First-principles data

Crystal & Symmetry & Case & Method & Remark & Result \\
\hline
the reaction Rh(hfac)(CO)2* → Rh(hfac)(CO)* + CO* on Rh(211) precovered with 5.6 CO per nm² & - & 1.78 nm² cell, hfac: hexafluoroacetylacetonate & harmonic transition-state theory on RPBE//rev-vdW-DF2 & may be too fast, as any rise to the separated fragments isn't counted & log10(reaction probability per collision from the gas) at 300 °C, site blocking by the layer ignored -24.0 \\
hydroxylated monoclinic HfO2(-111), with 2.3 terminal OH and 2.3 bridging OH per nm² & - & reaction O-H* + O-SiCl3* → (O)2SiCl2* + HCl (later ligand exchange; following O-H* + SiCl4 → O-SiCl3* + HCl; the grafted Si is bonded to two O of the surface), 1.31 nm² cell & RPBE//r²SCAN+rVV10 & not checked against measurements & ΔE_rxn,sep at the best site found -0.07 eV \\
HfSiO4 & I41/amd & Ni on Si's site & hybrid DFT (HSE06) & - & d_min(Ni–O), q = +1 1.68 angstrom; distance of the Ni atom from the lattice site, charge +1 0.00 angstrom; d_min(Ni–O), q = 0 1.72 angstrom; distance of the Ni atom from the lattice site, charge 0 0.00 angstrom; d_min(Ni–O), q = -1 1.78 angstrom; distance of the Ni atom from the lattice site, charge -1 0.00 angstrom \\
chlorinated rutile TiO2(110), with 2.6 terminal Cl and 2.6 bridging Cl per nm² & - & O atom (bonded to C, and to Ti of the surface) of intact adsorbed HCOOH, coverage 0.87 per nm² & r²SCAN+rVV10 & - & length of the O–C bond 1.23 angstrom; distance from adsorbate O to the bonded surface Ti atom 2.05 angstrom; Δz above the uppermost heavy atom of the adsorbate-free surface -0.5 angstrom \\
HfZrO4 & Pc & Mg on Hf's site next to Sr on Hf's site, an ordered alloy, in its lowest form at each charge & hybrid DFT (HSE06) & not checked against measurements & change in defect formation energy at -1.5% volumetric strain under hydrostatic deformation, charge state 0 244 meV; change in defect formation energy at +1.5% volumetric strain under hydrostatic deformation, charge state 0 -253 meV; formation enthalpy change of the defect in charge state 0 with -2% equibiaxial strain in the (001) plane 76 meV; formation enthalpy change of the defect in charge state 0 with +2% equibiaxial strain in the (001) plane -194 meV; ΔEf (q = 0) at -1% strain under uniaxial stress along [100] 4 meV; ΔEf (q = 0) at +1% strain under uniaxial stress along [100] -8 meV \\
bare Ru(0001) & - & band of the symmetric N-C stretch of CH3 bonded to N (one mode per cell) at the reacting site before the step NMe2* + H* → HNMe2 (earlier: HNMe2 dissociates at a bond to H), 1.0 nm² cell & rev-vdW-DF2 & - & bond length averaged over the stretching bonds 1.468 angstrom \\
intergranular gallium diffusion along the Σ3(111)[1-10] symmetrical tilt boundary in fcc copper & - & - & RPBE & the same calculation in r2SCAN missed its lab check & segregation energy referenced to the solute's lowest-energy site in bulk Cu (negative values favor segregation) 0.00 eV \\
NH adsorbed on the θ-phase CuAl2 (101) surface, Al/Cu-terminated & - & 1.41 nm² cell & optB88-vdW//rev-vdW-DF2 & not checked against measurements; the surface itself rearranges & mean formation energy per adsorbate at 10.7 per nm², against NH3(g) and H2(g) -0.90 eV; mean formation energy per adsorbate at 12.8 per nm², against NH3(g) and H2(g) -0.87 eV \\
OH-terminated α-cristobalite SiO2(101) bearing 4.9 single Si–OH groups per square nanometer & - & F atom (in HF, which has no bond to the surface; bonded to H; accepting 2 H bonds from O, donating an H bond to O) of reacted atomic F (turned into HF (with H from the slab, with no bond to the surface)), coverage 0.61 per nm² & r²SCAN ΔSCF on r²SCAN+rVV10 geometries & not checked against measurements; other products may be lower & initial-state contribution to the fluorine 1s chemical shift from fluorine bonded to hydrogen in HF vapour 0.32 eV \\
elemental silicon-I & - & zinc substitutional complexed with an arsenic substitutional, net spin 1 μB at charge 0 and 0 μB at charge -1 & hybrid DFT (HSE06) & - & configuration-coordinate difference ΔQ between the q = 0 and q = -1 equilibrium geometries 1.36 amu^½ Å; largest single-atom relaxation between charge states 0 and -1 0.08 angstrom \\
Si3H8 adsorbed on Si-terminated TaSi2(10-12) precovered with 15.7 F per nm² & - & 1.53 nm² cell & RPBE//rev-vdW-DF2 & the same calculation in rev-vdW-DF2 missed its lab check on clean surfaces; the surface itself rearranges; the layer rearranges into a lower form than its reference; an adsorbed state may be short-lived; it may split as it lands; the layer has a lower arrangement that the search missed; the search may have missed a lower arrangement of the layer; may include a further rebuilding of the surface & adsorption energy ΔE_ads (exothermic negative) 0.53 eV \\
4H-carborundum & No. 186 & scandium substitutional on silicon complexed with a fluorine substitutional on carbon, 4H polytype, charge +1, spin 1/2, on the hexagonal site of C and the quasi-cubic site of Si, about Cs symmetry, nucleus: C with 4 Si at 1.87 to 1.89 Å, 4.57 Å from the atom with the most spin & r²SCAN on HSE06 geometries & in a test radical the isotropic part was over 25% off the all-electron value & isotropic ¹³C hyperfine coupling constant 16.2 MHz; b(¹³C) (where A∥ = a + 2b) 1.96 MHz \\